Calculated properties

SevenNet-l3i5 (machine-learned potential) run on L12 Fe3Ga (space group Pm-3m) finished: bulk elastic modulus = 178 GPa
DFT-LDA run on Zn₂HgS₂Se (112̄0) surface (space group R3m, No. 160), thickness t = 5.9 Å finished: ionisation energy = 6.06 eV
r²SCAN run on In4SiGeS10 (space group P1) finished: ΔEf = -0.59 eV/atom
r²SCAN+D4+SOC run on Sr₂Au₂Al intermetallic (space group Fdd2, No. 43) finished: calculated band-gap energy = 0.00 eV
TASK run on strontium titanium vanadium oxide (SrTiVO₅) (space group C2/c, No. 15), La_{Sr} defect, 1/4 substitution finished: DOS within ~0.4 eV of EF = 0.209 states/eV per atom, spin polarization P close to the Fermi level = 98.53 %, net spin magnetic moment per cell = 5 Bohr magnetons, largest single-site spin moment (m_max) = 1.181 Bohr magnetons
MS-B86bl run on La₆PtMg₂ intermetallic (space group P6̄2m, No. 189) (remark: doubtful: it includes the strain energy of another functional's geometry) finished: ΔEf = -0.29 eV/atom
r²SCAN+rVV10 run on TaCo₃ intermetallic (space group I4/mmm, No. 139), Ir_{Co} defect (site 3 of 3), 1/24 substitution finished: DOS within ~0.4 eV of EF = 1.014 states/eV per atom
r²SCAN+D3(BJ) run on Sn₂GeS₂Se₄ (space group P3m1, No. 156), neutral Hᵢ defect, supercell size: 36 atoms, reference: pure elements finished: energy of formation = -0.08 eV
r²SCAN+rVV10 run on NbSe₂I₂ (space group C2/m, No. 12), nanosheet, 2 ML finished: conduction band minimum below the vacuum level = 4.11 eV
GGA-PBEsol run on cesium tin sulfide (CsSnS₃) (space group P1̄, No. 2), (110)-oriented surface, thickness t = 7.2 Å finished: surface energy per unit area = 0.18 J/m2
HSE run on VWRu₆ intermetallic (space group P6̄m2, No. 187), neutral vanadium-on-ruthenium antisite (site 1 of 2), 24 atoms per supercell finished: DOS within ~0.4 eV of EF = 0.732 states/eV per atom
HSE run on niobium cobalt silicide (Nb₂CoSi₂) (space group C2/m, No. 12) (remark: doubtful: it includes the strain energy of another functional's geometry) finished: ΔEf = -0.65 eV/atom